aqueous-phase peracetic acid oxidation of the Ge-Si bond in a Ge(OH)₂F-SiH₃ cluster representing SiGe, stepwise oxidative pathway, 1 M etchant, 3 added explicit waters by LC-ωPBE-D3(BJ)/SMD//B3LYP-D4 (remark: this method missed its lab check; in ωB97M-V/SMD it lies below a neighboring minimum, so is no barrier from that side) -> activation free energy ΔG‡ from the isolated reactants to TS1 at 25 °C (H transfer with formation of the Ge-O bond) 38.4 kJ/mol
CHCCHCHC adsorbed on Ir(111) by RPBE//rev-vdW-DF2 (remark: the same calculation in rev-vdW-DF2 missed its lab check) -> E_f (vs. CH₄(g), H₂(g)) 6.29 eV
cubic boron phosphide, Cl dopant on a P site by DD-RSH-CAM -> (+2/+1) level relative to the valence band maximum 0.74 eV, (+2/+1) level's depth below the conduction band minimum 1.22 eV, (+1/0) level relative to the valence band maximum 1.39 eV, (+1/0) level's depth below the conduction band minimum 0.57 eV
amorphous Al₂O₃ with 7.2 OH per 100 Å² of surface, reaction WOCl4 → WOCl3* + Cl* (with one of the surface's O pulled off it and onto the W in the product's settled form), simulation cell cross-section 1.11 nm² by HSE06-D3(BJ)//r²SCAN+rVV10 (remark: r2SCAN+rVV10 missed its lab check on barriers; a higher saddle may lie on the way; includes a surface proton's move; one patch of a glass that a learned potential made; other bonds change too; the slab has a lower form) -> activation energy E_a referenced to the adsorbed state 0.60 eV
gas-phase dissociative electron attachment e⁻ + AlMe2(OSiMe3) → AlMe(OSiMe3)⁻ + CH3 by ωB97M-V//ωB97X-D3(BJ) (remark: not checked against measurements) -> thermodynamic threshold energy at 0 K 2.42 eV
tetragonal rutile tin dioxide, Liᵢ migration, path: the lowest for long-range travel along one line, charge +1 by HSE06 (remark: not checked against measurements) -> E_m 0.14 eV, migration volume ΔV_m = ∂E_m/∂P -0.6 Å3, biaxial strain sensitivity of the activation energy for migration, (001) plane, tension positive -4 meV/%, lowest (signed) strain coefficient of the migration energy among orientations, under uniaxial tension along [100] -18 meV/%, highest change in migration barrier per unit tensile strain over all orientations, uniaxial stress along [100] 16 meV/%
antipolar orthorhombic (Pbca) Hf0.75Zr0.25O2 with uncompensated vacancies on 3.12% of the O sites, stress-free, one quasi-random Hf24Zr8O62 cell by r²SCAN+rVV10 (remark: not checked against measurements) -> min(a_pc, b_pc, c_pc) 5.002 Å, second-longest pseudocubic lattice parameter 5.038 Å, length of the longest pseudocubic cell edge 5.228 Å
hydroxylated (-111) surface of monoclinic ZrO₂, with 4.5 bridging OH groups per nm², reaction Ru(tmm)(CO)3 → Ru(tmm)(CO)2* + CO (Ru(tmm)(CO)3 = tricarbonyl(trimethylenemethane)ruthenium), simulation cell cross-section 1.33 nm² by HSE06-D3(BJ)//r²SCAN+rVV10 (remark: r2SCAN+rVV10 missed its lab check on barriers) -> activation energy E_a referenced to the adsorbed state 1.60 eV, transition-state energy relative to the separated reactants 0.71 eV
reduced-density amorphous InGaZnO₄ (ρ = 4.75 g cm⁻³), 8 O atoms (those within 4 Å of the defect) at interstitial H (charge -1; as H on metal; nearest metals In at 1.7 Å, Zn at 3.2 Å, Ga at 3.4 Å, Ga at 3.7 Å and Zn at 3.8 Å) by r2SCAN (remark: not checked against measurements; a learned potential made the glass; usually not the lowest form at this charge; without the cell's charged background, about 0.2 eV higher per unit of positive charge) -> mean O 1s binding energy shift in the initial-state approximation, relative to the same atoms without the defect -0.22 eV
fcc Ir(111)/rocksalt TiN(001)/fcc Ir(111) heterostructure with a TiN thickness of 2 atomic planes, bottom-to-top order, 16:11:16 commensurate interface supercell (surface cells per layer), max. strain 2.4%, layer-to-layer twist of close-packed rows 4°, then 4°, top electrode twinned with respect to the bottom one by r2SCAN (remark: an idealized interface) -> upper-interface interlayer spacing, TiN–Ir 2.45 Å, minimum N–Ir separation across the TiN/upper Ir interface 2.17 Å, minimum Ti–Ir separation across the TiN/upper Ir interface 2.54 Å
hexagonal lanthanum oxide, Y dopant on a La site, minimum-energy configuration at every charge state by HSE06 (remark: the supercell may bias an open shell's anisotropy; not checked against measurements) -> lowest principal value of the force dipole tensor at defect charge q = +1, Fermi level at the top of the valence band (positive when it dilates the crystal) -6.0 eV, elastic dipole P_mid (intermediate eigenvalue, positive for outward expansion of the crystal), charge +1, E_F = VBM -0.6 eV, largest eigenvalue of the defect force-dipole tensor at charge +1, with the Fermi level at the valence band edge (positive when the defect expands the lattice) 0.2 eV
[CoCl₄(H₂O)₂]⁻ in aqueous solution, octahedral coordination, spin singlet by B3LYP-D4/C-PCM with no outer waters (remark: a closed shell was kept, though an open one is lower; a structure keeps a stray imaginary mode) -> highest harmonic vibrational frequency 3776 1/cm